DFT results

FeMn4Ni4 (I4/mmm) | MACE-MPA-0 (machine-learned potential) (remark: not the ground state) | bulk modulus B: 99 GPa
Ti2AlN (R3m) | HSE06 (remark: doubtful: it includes the strain energy of another functional's geometry) | formation energy from the elements: -1.2 eV/atom